near-interface N_O plus H in an a-Al2O3/a-In3GaZn2O8 stack, 6.9 Å into the amorphous In3GaZn2O8 from interface 1 by HSE (remark: one site in one model; shallow levels aren't counted; includes a wider rearrangement of the stack; a more oxidized form may be more stable; its depth differs with its charge) -> stable charge state at the a-In3GaZn2O8 VBM 6 e, stable charge state with the Fermi level at the conduction band minimum of a-In3GaZn2O8 0.00 e